{"formula": "Sc2AgCuCl8", "sg": "P-4", "xc": "PBEsol", "remark": "doubtful", "directionally averaged hole effective mass (harmonic mean) [m₀]": 5.284}
{"formula": "CdHgBr4", "sg": "P-4m2", "xc": "r2SCAN+rVV10", "directionally averaged hole effective mass (harmonic mean) [m₀]": 0.769}
{"formula": "W3S4Se2", "case": "sheet", "xc": "GLLB-SC", "remark": "doubtful", "directionally averaged hole effective mass (harmonic mean) [m₀]": 0.415}
{"formula": "MgCd2ZnS4", "sg": "P3m1", "case": "uniaxial [11-20] strain of +0.8%", "xc": "PBEsol", "directionally averaged hole effective mass (harmonic mean) [m₀]": 0.500, "total energy per atom referenced to zero strain [meV/atom]": 0.196, "uniaxial stress (tension positive) [GPa]": 0.433}
{"formula": "PbCaSn2O6", "sg": "P4/mmm", "xc": "WC", "remark": "doubtful", "directionally averaged hole effective mass (harmonic mean) [m₀]": 1.709}
{"formula": "NaBaZrBiO6", "sg": "P4/nmm", "case": "under uniaxial strain of -1.5% in the [110] direction, other dimensions fixed", "xc": "r²SCAN", "remark": "doubtful", "directionally averaged hole effective mass (harmonic mean) [m₀]": 1.423}
{"formula": "Al4Se3S", "sg": "P3m1", "case": "using the Ga4Se3S cell parameters", "xc": "rev-vdW-DF2", "directionally averaged hole effective mass (harmonic mean) [m₀]": 0.407}
{"formula": "β-lutetium pyrosilicate", "xc": "rev-vdW-DF2", "directionally averaged hole effective mass (harmonic mean) [m₀]": 2.765}